Relaxed structures from a DFT study of these cases:
- N on O's site with added H near the interface of amorphous HfO2 on amorphous InGa3Zn2O8
- N on O's site near the interface of amorphous HfO2 on amorphous InGa3Zn2O8

They can include metastable forms and reference structures, such as a clean host or a free molecule. Learned potentials proposed many of the starting structures, and made any amorphous part.

A periodic cell (Ga30HHf40In10NO159Zn20, charge +5, net moment 1 μB), relaxed in r2SCAN:
261
Lattice="11 0 0 0 11 0 0 0 25.96" pbc="T T T"
O 6.367 8.255 0.03
Ga 0.882 4.799 0.242
O 0.589 1.231 0.355
Ga 1.851 9.241 0.58
O 4.54 5.655 0.698
O 4.351 10.916 0.676
O 0.688 7.835 0.752
O 3.51 8.387 0.943
Zn 4.791 1.843 0.982
O 10.263 5.742 0.956
In 9.731 2.368 1.106
O 7.656 9.895 1.389
O 1.851 5.431 1.737
O 7.224 5.801 1.669
Zn 7.269 0.802 1.764
Zn 7.113 7.885 1.844
In 9.763 9.777 1.895
O 1.01 10.257 1.914
Ga 1.399 1.216 2.103
O 3.157 1.949 2.14
Zn 5.764 4.513 2.094
Ga 4.546 9.701 2.127
O 6.218 2.556 2.151
Ga 0.52 6.71 2.306
O 9.112 7.728 2.318
O 0.603 2.964 2.366
O 9.328 0.801 2.497
Ga 8.913 5.503 2.531
In 3.477 6.701 2.499
O 8.889 3.634 2.561
Zn 2.669 3.757 2.709
O 5.267 7.993 2.881
O 5.782 10.991 3.029
O 1.702 7.799 3.203
O 4.285 4.827 3.37
O 3.346 10.104 3.462
Zn 7.566 2.774 3.642
O 10.589 5.715 3.576
Zn 4.075 0.954 3.664
Ga 1.507 9.619 3.715
Ga 0.213 3.995 3.884
O 1.178 0.681 4.021
O 10.326 9.575 4.045
O 8.139 5.998 4.253
In 10.098 0.749 4.505
In 9.101 7.854 4.486
Ga 6.772 10.562 4.494
O 1.939 4.211 4.582
Ga 5.521 7.783 4.725
O 7.15 8.799 4.704
O 3.514 6.818 4.855
O 8.039 0.894 4.955
O 10.271 2.888 5.016
O 6.638 3.471 5.12
O 3.715 1.882 5.247
Ga 3.529 4.963 5.163
Ga 7.227 5.114 5.536
O 1.687 9.353 5.601
O 5.904 6.347 5.766
O 5.92 0.134 6.028
In 1.952 1.092 5.963
Ga 2.81 8.012 6.031
Zn 5.107 2.771 6.146
O 4.618 8.598 6.366
O 10.84 0.256 6.543
O 9.768 7.811 6.466
Zn 0.017 9.265 6.593
Ga 7.502 1.01 6.775
Ga 10.517 3.269 6.782
O 4.137 4.421 6.857
Ga 4.781 10.276 7.138
O 1.151 2.555 7.257
O 10.504 5.027 7.268
O 7.921 5.143 7.279
O 3.101 10.982 7.441
Zn 5.664 7.138 7.462
O 6.347 2.229 7.58
O 9.152 2.214 7.568
Ga 9.129 6.532 7.616
O 2.086 7.394 7.62
O 8.344 10.673 7.847
Zn 1.028 5.817 7.87
Ga 9.989 0.526 8.206
O 7.402 7.539 8.332
In 7.768 3.516 8.592
Ga 4.294 4.554 8.749
O 0.427 9.794 8.652
O 5.8 10.262 8.677
Zn 1.935 2.365 8.912
Ga 7.48 9.323 8.892
Ga 2.24 10.249 8.897
O 4.592 6.515 8.993
Zn 5.568 1.338 9.161
O 3.867 2.774 9.223
O 10.199 6.857 9.19
O 2.338 5.367 9.329
Ga 2.838 7.307 9.358
O 3.495 9.059 9.543
O 6.121 4.483 9.703
Ga 10.748 8.611 9.934
O 2.145 0.673 10.036
O 9.993 0.947 10.045
O 7.261 1.936 10.021
O 8.993 9.26 10.177
In 6.402 6.532 10.262
O 8.868 4.164 10.434
O 0.968 2.945 10.559
O 1.35 7.779 10.582
O 6.438 8.718 10.613
Ga 9.606 5.865 10.66
Ga 4.858 9.766 10.69
O 5.001 0.586 10.862
Ga 8.371 0.816 10.938
Ga 1.7 4.57 10.87
Zn 0.601 0.524 11.135
In 3.519 1.938 11.227
Zn 7.079 3.443 11.316
O 8.222 6.805 11.339
O 3.38 4.089 11.558
O 0.126 5.264 11.595
Ga 8.008 8.732 11.739
In 10.197 3.072 11.843
O 0.271 9.73 11.913
O 5.361 6.375 12.094
O 7.864 10.614 12.23
O 8.408 2.049 12.407
O 4.313 9.176 12.376
Ga 3.896 5.501 12.533
Ga 1.206 8.156 12.461
O 0.156 1.468 12.862
O 2.341 6.542 12.92
O 2.97 1.041 12.996
Zn 5.651 7.985 13.147
N 6.323 3.497 13.164
O 10.638 7.402 13.206
O 7.52 8.356 13.494
Zn 10.628 10.556 13.511
O 1.541 3.874 13.582
O 9.706 4.202 13.631
Zn 3.438 10.254 13.625
Hf 0.236 5.522 13.72
O 5.964 2.364 13.802
Hf 7.667 0.792 13.967
O 6.714 4.389 14.096
Hf 1.688 2.005 14.169
O 1.921 8.725 14.228
H 2.987 4.543 14.341
O 3.853 5.053 14.433
Zn 8.955 7.65 14.449
O 9.187 10.791 14.78
Hf 2.978 7.158 14.933
O 4.91 7.84 14.992
O 0.794 0.155 15.08
O 6.175 10.852 15.118
O 8.598 2.228 15.274
O 9.698 6.066 15.277
Hf 8.613 4.262 15.368
O 1.395 5.884 15.412
O 3.476 2.445 15.451
O 3.378 10.461 15.551
Hf 5.221 3.809 15.693
O 0.747 2.511 15.995
Hf 10.174 1.137 16.153
Hf 6.042 9.021 16.194
Hf 4.652 0.744 16.347
O 7.799 8.195 16.315
O 6.891 5.016 16.431
Hf 1.391 9.627 16.351
O 2.642 7.916 16.729
O 10.848 8.057 16.712
O 5.95 2.332 16.774
Hf 0.047 6.019 16.923
O 9.831 4.31 16.997
Hf 2.301 3.08 17.237
O 4.176 4.226 17.314
O 10.604 10.489 17.342
O 5.369 7.741 17.747
O 5.448 10.431 17.704
Hf 9.209 8.767 17.782
O 1.487 4.768 17.947
O 3.696 1.691 17.955
O 9.662 1.808 17.972
Hf 6.664 6.227 18.01
O 2.361 10.173 17.978
O 8.114 10.4 18.25
Hf 3.426 8.235 18.619
O 1.331 2.089 18.678
O 8.324 7.048 18.696
Hf 5.266 2.999 18.86
Hf 10.402 3.538 18.907
O 10.687 5.949 18.933
O 5.956 4.951 19.272
O 1.548 7.795 19.254
Hf 9.878 0.282 19.351
Hf 2.723 0.586 19.473
Hf 6.557 0.072 19.579
O 3.635 6.416 19.555
O 10.028 9.021 19.595
O 6.968 2.214 19.652
O 8.787 4.392 19.79
Hf 1.621 5.8 19.935
O 4.76 1.051 20.058
O 3.504 9.594 20.137
O 0.773 10.932 20.221
O 9.948 2.083 20.449
O 4.15 3.491 20.417
O 0.666 4.022 20.474
Hf 9.399 6.273 20.486
O 8.323 0.109 20.67
Hf 0.786 8.939 20.774
O 6.237 9.693 21.001
O 2.441 1.653 21.24
Hf 4.6 5.346 21.207
Hf 7.787 3.285 21.33
O 0.244 6.848 21.329
O 8.199 7.591 21.412
Hf 0.589 2.242 21.608
O 2.568 5.66 21.732
O 6.565 4.862 21.817
O 5.291 7.164 21.964
Hf 4.412 9.066 21.963
Hf 8.196 9.562 22.007
Hf 4.276 2.053 22.107
O 10.314 9.496 22.125
O 8.992 5.204 22.21
O 2.3 8.476 22.153
O 6.31 2.168 22.429
O 4.298 10.986 22.565
O 4.22 4.016 22.899
Hf 7.189 6.558 22.912
O 8.757 2.686 23.006
O 0.504 3.429 23.182
Hf 1.643 6.774 23.165
O 0.481 0.889 23.262
O 7.223 8.595 23.553
O 8.72 10.682 23.672
Hf 9.661 4.321 23.953
O 0.334 8.181 24.041
Hf 10.745 10.152 23.98
O 3.215 1.706 24.073
O 4.311 8.897 24.062
Hf 7.162 2.093 24.411
O 5.84 5.906 24.436
O 3.142 6.344 24.4
O 0.328 5.738 24.512
O 8.624 6.317 24.513
Hf 3.945 10.839 24.613
O 6.093 0.238 24.669
Hf 1.293 2.165 24.705
Hf 4.164 4.426 24.852
O 1.927 10.226 24.989
O 8.052 3.81 25.12
Hf 7.495 9.9 25.251
O 5.448 2.929 25.362
Hf 4.677 7.403 25.4
O 2.349 3.796 25.515
Hf 10.193 7.281 25.455
O 10.698 3.438 25.559
O 9.626 9.312 25.648
Zn 7.246 5.418 25.779
O 8.2 1.177 25.931

A periodic cell (Ga30HHf40In10NO159Zn20, charge +5, net moment 1 μB), relaxed in r2SCAN:
261
Lattice="11 0 0 0 11 0 0 0 25.96" pbc="T T T"
O 6.357 8.251 0.021
Ga 0.871 4.802 0.216
O 0.572 1.21 0.341
Ga 1.839 9.232 0.576
O 4.529 5.65 0.69
O 0.67 7.831 0.748
O 4.342 10.905 0.669
O 10.248 5.741 0.943
O 3.499 8.378 0.932
Zn 4.781 1.83 0.973
In 9.723 2.352 1.094
O 7.646 9.886 1.385
O 1.832 5.41 1.723
O 7.209 5.787 1.663
Zn 7.257 0.791 1.758
Zn 7.093 7.874 1.834
In 9.752 9.761 1.894
O 1.002 10.239 1.923
Ga 1.383 1.185 2.096
O 3.139 1.925 2.126
O 6.206 2.546 2.147
Zn 5.744 4.502 2.078
Ga 4.53 9.687 2.119
Ga 0.509 6.694 2.295
O 9.084 7.715 2.32
O 0.582 2.924 2.363
O 9.32 0.787 2.493
Ga 8.9 5.497 2.52
In 3.464 6.68 2.478
O 8.889 3.625 2.555
Zn 2.643 3.732 2.684
O 5.243 7.973 2.876
O 5.767 10.978 3.02
O 1.703 7.778 3.182
O 4.26 4.806 3.355
O 3.339 10.084 3.467
Zn 7.558 2.77 3.628
O 10.578 5.7 3.563
Zn 4.055 0.937 3.655
Ga 1.51 9.586 3.734
Ga 0.182 3.974 3.862
O 1.174 0.652 4.034
O 10.306 9.557 4.05
O 8.133 5.973 4.253
In 10.089 0.735 4.498
In 9.061 7.846 4.481
Ga 6.754 10.549 4.487
O 1.911 4.159 4.561
Ga 5.471 7.765 4.722
O 7.108 8.783 4.713
O 3.482 6.78 4.871
O 8.03 0.872 4.952
O 10.251 2.884 5.019
O 6.642 3.447 5.123
Ga 3.486 4.927 5.14
O 3.698 1.89 5.225
Ga 7.209 5.1 5.533
O 1.657 9.256 5.615
O 5.888 6.331 5.76
O 5.897 0.142 6.013
In 1.935 1.127 5.963
Zn 5.107 2.742 6.122
Ga 2.768 7.923 6.093
O 4.583 8.571 6.366
O 10.841 0.249 6.532
O 9.726 7.795 6.457
Zn 10.976 9.249 6.573
Ga 7.489 1.007 6.768
Ga 10.487 3.284 6.779
O 4.1 4.38 6.834
Ga 4.763 10.26 7.111
O 1.111 2.557 7.275
O 7.893 5.126 7.288
O 10.496 5.012 7.356
Zn 5.683 7.162 7.442
O 3.082 10.965 7.4
O 6.323 2.221 7.586
O 9.122 2.209 7.551
Ga 9.119 6.513 7.61
O 2.082 7.288 7.696
O 8.338 10.673 7.842
Ga 9.985 0.531 8.182
Zn 0.951 5.791 8.173
O 7.409 7.531 8.334
In 7.74 3.501 8.602
O 0.399 9.754 8.621
O 5.791 10.246 8.643
Ga 4.28 4.569 8.685
Ga 2.213 10.207 8.834
Zn 1.902 2.478 8.926
O 4.601 6.5 8.946
Ga 7.473 9.322 8.882
Zn 5.563 1.325 9.16
O 10.207 6.852 9.19
O 3.843 2.82 9.274
Ga 2.856 7.284 9.427
O 3.485 9.047 9.521
O 2.381 5.372 9.611
O 6.057 4.46 9.77
O 2.052 0.638 9.947
Ga 10.74 8.609 9.942
O 10.012 0.988 10.016
O 7.256 1.913 10.025
O 8.991 9.272 10.173
In 6.382 6.536 10.253
O 8.87 4.138 10.409
Ga 9.572 5.854 10.644
O 1.338 7.804 10.603
O 6.439 8.729 10.591
O 1.219 2.95 10.698
Ga 4.846 9.744 10.67
O 4.95 0.564 10.815
Ga 8.399 0.81 10.928
H 4.473 4.117 11.034
Zn 0.565 0.461 11.118
In 3.377 1.788 11.181
Ga 1.787 4.607 11.239
O 8.2 6.804 11.316
Zn 7.157 3.403 11.35
O 0.041 5.245 11.586
O 3.776 4.005 11.719
Ga 8.003 8.739 11.73
In 10.26 3.081 11.851
O 0.234 9.713 11.929
O 5.322 6.44 12.058
O 7.863 10.624 12.221
O 8.466 2.048 12.389
O 4.301 9.189 12.356
Ga 1.212 8.15 12.471
O 0.178 1.447 12.839
Ga 4.008 5.518 12.8
O 2.325 6.42 12.854
O 2.964 1.001 13.024
N 6.375 3.485 13.171
O 1.551 3.885 13.208
O 10.642 7.393 13.213
Zn 5.645 8.024 13.162
O 7.526 8.356 13.475
Zn 10.658 10.565 13.534
O 9.75 4.164 13.678
Hf 0.223 5.541 13.721
Zn 3.442 10.206 13.673
O 6.006 2.35 13.791
Hf 7.692 0.802 13.965
Hf 1.715 2.089 14.105
O 6.78 4.367 14.101
O 1.962 8.682 14.189
Zn 8.921 7.66 14.492
O 4.129 5.354 14.611
O 9.21 10.799 14.788
Hf 3.012 7.109 14.984
O 4.878 8.034 14.994
O 0.834 0.191 15.074
O 6.199 10.887 15.109
O 8.615 2.225 15.274
O 9.691 6.071 15.278
O 3.483 2.519 15.399
Hf 8.615 4.26 15.386
O 1.391 5.826 15.395
O 3.367 10.505 15.585
Hf 5.178 3.913 15.675
O 0.759 2.597 15.891
Hf 10.208 1.161 16.131
Hf 6.06 9.082 16.222
Hf 4.681 0.814 16.303
O 7.814 8.214 16.296
Hf 1.412 9.646 16.341
O 6.899 5.06 16.431
O 2.632 7.894 16.742
O 10.861 8.062 16.694
O 5.942 2.393 16.781
Hf 0.053 6.025 16.919
O 9.838 4.319 17.008
Hf 2.306 3.118 17.195
O 4.158 4.252 17.334
O 10.62 10.502 17.32
O 5.457 10.503 17.69
O 5.376 7.78 17.756
Hf 9.224 8.777 17.764
O 3.683 1.708 17.915
O 9.673 1.817 17.949
O 1.492 4.785 17.946
Hf 6.667 6.254 18.011
O 2.349 10.155 17.989
O 8.113 10.4 18.231
O 1.32 2.097 18.612
Hf 3.424 8.237 18.627
O 8.338 7.062 18.684
Hf 5.27 3.014 18.831
Hf 10.408 3.543 18.905
O 10.691 5.952 18.932
Hf 9.88 0.29 19.33
O 5.965 4.962 19.264
O 1.548 7.796 19.262
Hf 2.721 0.605 19.439
Hf 6.555 0.091 19.564
O 6.968 2.221 19.646
O 3.638 6.419 19.551
O 10.039 9.037 19.578
O 8.791 4.398 19.792
Hf 1.621 5.802 19.933
O 4.752 1.063 20.033
O 3.505 9.604 20.132
O 0.771 10.951 20.21
O 9.95 2.085 20.434
O 4.152 3.5 20.403
O 0.678 4.013 20.468
Hf 9.4 6.28 20.482
O 8.328 0.112 20.653
Hf 0.788 8.956 20.765
O 6.235 9.709 20.991
O 2.436 1.662 21.211
Hf 4.599 5.346 21.198
Hf 7.779 3.291 21.318
O 0.242 6.852 21.328
O 8.195 7.599 21.401
Hf 0.584 2.233 21.602
O 2.569 5.666 21.729
O 6.561 4.864 21.813
O 5.291 7.17 21.953
Hf 4.414 9.074 21.951
Hf 8.191 9.572 21.995
Hf 4.27 2.056 22.085
O 2.296 8.485 22.148
O 10.311 9.502 22.116
O 8.988 5.215 22.209
O 6.303 2.167 22.42
O 4.293 10.992 22.556
O 4.215 4.013 22.888
Hf 7.184 6.564 22.902
O 8.75 2.686 22.993
O 0.494 3.421 23.177
Hf 1.637 6.783 23.152
O 0.482 0.881 23.252
O 7.218 8.6 23.544
O 8.713 10.686 23.667
Hf 9.652 4.316 23.942
O 0.324 8.182 24.034
Hf 10.737 10.152 23.976
O 3.203 1.705 24.063
O 4.306 8.899 24.051
Hf 7.151 2.089 24.4
O 5.83 5.904 24.426
O 3.13 6.341 24.395
O 0.318 5.738 24.498
O 8.609 6.317 24.51
Hf 3.936 10.84 24.603
O 6.084 0.237 24.663
Hf 1.284 2.159 24.699
Hf 4.154 4.421 24.839
O 1.921 10.219 24.986
O 8.043 3.804 25.11
Hf 7.486 9.897 25.244
O 5.438 2.925 25.357
Hf 10.18 7.279 25.442
Hf 4.667 7.402 25.384
O 2.34 3.792 25.504
O 10.69 3.433 25.553
O 9.614 9.308 25.643
Zn 7.234 5.412 25.769
O 8.188 1.173 25.926

A periodic cell (Ga30HHf40In10NO159Zn20, charge +5, net moment 1 μB), relaxed in r2SCAN:
261
Lattice="11 0 0 0 11 0 0 0 25.96" pbc="T T T"
O 6.364 8.256 0.022
Ga 0.879 4.803 0.233
O 0.587 1.232 0.354
Ga 1.849 9.244 0.576
O 4.538 5.657 0.695
O 4.348 10.916 0.673
O 0.678 7.844 0.756
O 3.507 8.388 0.939
Zn 4.788 1.842 0.975
O 10.261 5.746 0.953
In 9.73 2.366 1.102
O 7.654 9.896 1.384
O 1.847 5.429 1.733
O 7.222 5.799 1.663
Zn 7.268 0.801 1.761
Zn 7.107 7.885 1.836
In 9.762 9.774 1.89
O 1.012 10.257 1.919
Ga 1.398 1.211 2.101
O 3.155 1.946 2.138
Zn 5.758 4.513 2.079
Ga 4.542 9.7 2.124
O 6.213 2.555 2.151
Ga 0.519 6.71 2.304
O 9.102 7.728 2.318
O 0.603 2.958 2.369
O 9.331 0.797 2.493
Ga 8.91 5.504 2.525
In 3.477 6.696 2.488
O 8.888 3.633 2.56
Zn 2.664 3.755 2.705
O 5.264 7.989 2.877
O 5.781 10.989 3.027
O 1.707 7.795 3.201
O 4.282 4.817 3.367
O 3.349 10.104 3.468
Zn 7.555 2.782 3.638
O 10.586 5.715 3.573
Zn 4.079 0.959 3.661
Ga 1.514 9.613 3.72
Ga 0.208 3.995 3.879
O 1.182 0.676 4.027
O 10.321 9.572 4.046
O 8.134 5.994 4.251
In 10.097 0.742 4.5
In 9.087 7.856 4.481
Ga 6.763 10.553 4.494
O 1.933 4.209 4.586
Ga 5.51 7.766 4.722
O 7.135 8.79 4.71
O 3.523 6.81 4.848
O 8.035 0.884 4.95
O 10.271 2.883 5.011
O 6.651 3.466 5.139
O 3.724 1.905 5.238
Ga 3.53 4.953 5.16
Ga 7.236 5.115 5.545
O 1.681 9.322 5.605
O 5.901 6.334 5.774
O 5.915 0.122 6.035
In 1.96 1.121 5.956
Ga 2.799 7.982 6.035
Zn 5.106 2.788 6.159
O 4.606 8.584 6.373
O 10.854 0.257 6.542
O 9.752 7.812 6.46
Zn 0.009 9.257 6.585
Ga 7.496 1.01 6.764
Ga 10.512 3.257 6.775
O 4.117 4.43 6.879
Ga 4.773 10.262 7.141
O 1.158 2.577 7.259
O 10.535 5.017 7.269
O 7.95 5.136 7.284
O 3.098 10.988 7.423
Zn 5.623 7.134 7.46
O 6.343 2.223 7.583
O 9.148 2.203 7.557
Ga 9.191 6.499 7.602
O 2.104 7.315 7.616
O 8.342 10.66 7.821
Zn 1.11 5.695 7.88
Ga 9.985 0.511 8.191
O 7.367 7.53 8.331
In 7.773 3.503 8.591
O 0.417 9.761 8.642
O 5.798 10.234 8.688
Ga 4.278 4.545 8.785
Zn 1.921 2.372 8.925
Ga 7.485 9.313 8.862
Ga 2.221 10.243 8.866
O 4.588 6.509 9.038
Zn 5.569 1.334 9.164
O 3.868 2.758 9.231
O 10.18 6.867 9.201
O 2.358 5.328 9.39
Ga 2.815 7.288 9.373
O 3.482 9.048 9.487
O 6.13 4.476 9.714
O 2.138 0.655 10.018
O 10.008 0.917 10.023
O 7.281 1.893 10.002
Ga 10.746 8.612 9.962
In 6.436 6.529 10.189
O 8.959 9.245 10.166
O 8.887 4.131 10.421
O 1.009 2.939 10.586
Ga 9.601 5.842 10.645
O 1.36 7.766 10.593
Ga 4.834 9.756 10.638
O 6.388 8.662 10.654
O 5 0.568 10.855
Ga 8.399 0.785 10.933
Ga 1.732 4.557 10.981
Zn 0.605 0.504 11.129
In 3.512 1.914 11.223
Zn 7.124 3.382 11.306
O 8.195 6.757 11.336
O 3.471 4.079 11.582
O 0.113 5.29 11.579
Ga 7.994 8.707 11.729
In 10.238 3.077 11.881
O 0.239 9.693 11.876
O 7.869 10.592 12.232
O 5.434 6.268 12.264
O 4.22 9.163 12.314
O 8.429 2.035 12.387
Ga 1.217 8.14 12.472
O 0.137 1.411 12.849
Ga 3.835 5.344 12.785
H 6.137 5.85 12.803
O 2.35 6.498 12.931
O 2.957 1.029 12.99
N 6.315 3.472 13.13
O 10.632 7.408 13.214
Zn 5.607 8.19 13.177
O 1.405 3.824 13.357
O 7.5 8.287 13.464
Zn 10.623 10.53 13.5
O 9.661 4.225 13.624
Zn 3.371 10.225 13.636
Hf 0.22 5.524 13.718
O 5.984 2.361 13.8
Hf 7.682 0.799 13.961
O 6.73 4.405 14.019
Hf 1.682 2.04 14.133
O 1.946 8.709 14.207
Zn 8.946 7.681 14.497
O 4.107 5.323 14.593
O 9.181 10.774 14.78
Hf 3.015 7.108 14.966
O 4.882 8.04 15.002
O 0.787 0.157 15.061
O 6.185 10.876 15.102
O 8.608 2.225 15.258
O 9.684 6.066 15.282
O 3.47 2.506 15.409
Hf 8.6 4.265 15.375
O 1.382 5.846 15.401
O 3.338 10.532 15.56
Hf 5.152 3.901 15.68
O 0.742 2.537 15.945
Hf 10.182 1.135 16.135
Hf 6.07 9.08 16.239
Hf 4.665 0.804 16.302
O 7.824 8.21 16.289
Hf 1.408 9.635 16.334
O 6.885 5.053 16.397
O 2.635 7.901 16.737
O 10.853 8.058 16.693
O 5.933 2.383 16.776
Hf 0.043 6.02 16.913
O 9.823 4.309 16.996
Hf 2.292 3.098 17.208
O 4.146 4.244 17.336
O 10.61 10.491 17.331
O 5.444 10.492 17.691
O 5.382 7.768 17.757
Hf 9.224 8.769 17.772
O 3.679 1.699 17.923
O 1.47 4.764 17.948
O 9.662 1.807 17.954
Hf 6.668 6.239 17.998
O 2.35 10.156 17.983
O 8.101 10.388 18.229
O 1.318 2.091 18.644
Hf 3.419 8.234 18.62
O 8.33 7.052 18.681
Hf 5.266 3.001 18.834
Hf 10.407 3.536 18.899
O 10.686 5.957 18.929
O 5.967 4.951 19.249
Hf 9.882 0.285 19.335
O 1.547 7.794 19.261
Hf 2.719 0.594 19.447
O 3.634 6.412 19.546
Hf 6.554 0.086 19.567
O 6.967 2.216 19.647
O 10.032 9.027 19.587
O 8.792 4.393 19.79
Hf 1.617 5.799 19.931
O 4.752 1.06 20.036
O 3.505 9.598 20.132
O 0.771 10.94 20.214
O 9.952 2.081 20.436
O 4.154 3.498 20.406
O 0.667 4.018 20.471
Hf 9.398 6.276 20.48
O 8.327 0.108 20.652
Hf 0.787 8.947 20.769
O 6.234 9.707 20.995
O 2.437 1.658 21.22
Hf 4.596 5.348 21.196
Hf 7.78 3.29 21.319
O 0.241 6.849 21.329
O 8.194 7.597 21.4
Hf 0.586 2.239 21.602
O 2.567 5.664 21.727
O 6.561 4.867 21.806
O 5.289 7.17 21.955
Hf 4.413 9.073 21.954
Hf 8.192 9.568 21.996
Hf 4.272 2.058 22.089
O 10.311 9.498 22.12
O 8.986 5.214 22.21
O 2.298 8.482 22.151
O 6.305 2.17 22.423
O 4.295 10.993 22.558
O 4.216 4.018 22.89
Hf 7.186 6.564 22.902
O 8.754 2.689 22.994
O 0.499 3.428 23.178
Hf 1.641 6.78 23.157
O 0.481 0.888 23.258
O 7.219 8.6 23.544
O 8.715 10.687 23.665
Hf 9.658 4.322 23.943
O 0.334 8.185 24.039
Hf 10.74 10.155 23.974
O 3.209 1.711 24.066
O 4.309 8.903 24.056
Hf 7.158 2.095 24.402
O 5.835 5.908 24.428
O 3.137 6.345 24.396
O 0.325 5.741 24.506
O 8.619 6.325 24.51
Hf 3.943 10.846 24.606
O 6.09 0.242 24.665
Hf 1.29 2.166 24.7
Hf 4.16 4.427 24.842
O 1.926 10.23 24.987
O 8.047 3.814 25.108
Hf 7.491 9.901 25.243
O 5.445 2.931 25.359
Hf 10.19 7.282 25.448
Hf 4.673 7.407 25.39
O 2.346 3.799 25.51
O 10.694 3.441 25.556
O 9.62 9.314 25.642
Zn 7.243 5.423 25.77
O 8.197 1.183 25.927
